First-principles data

According to r2SCAN meta-GGA, CPV3 (space group Cmcm, #63) has a relative increase in electrical resistivity with temperature at 300 K of 0.42 % per K, a resistivity ρ at T = 77 K of 4.7 μΩ·cm, an electrical resistivity ρ at 300 K of a 8 nm wire oriented along the most favourable of the three axes of 42 μΩ·cm, a current-weighted MFP at 300 K of 2.3 nm, a Drude relaxation time at 300 K of 6.9 fs and an electronic thermal conductivity κe at 300 K estimated using the Wiedemann-Franz law of 14 W/m·K.
According to r2SCAN meta-GGA, sibirskite (BCaHO3) (at 300 K) has a lattice contribution to the thermal conductivity parallel to a of 5.7 W/m·K, a lattice thermal conductivity κl in the b direction of 5.1 W/m·K and a lattice thermal conductivity κl in the c direction of 4.8 W/m·K.